AgInSe2 (silver indium selenide) (R3m) by GGA-PBEsol => density of states within about 0.4 eV of the Fermi level 0.190 states/eV per atom